1. Ba2CuAgCd2S5 (Cm), +0.75% biaxial strain in the (001) plane: GW (G₀W₀@r²SCAN) computed smallest direct gap 1.850 eV
2. MgSc3Mn2 (P4/mmm): PET-OMat-S (machine-learned potential) bulk modulus 48 GPa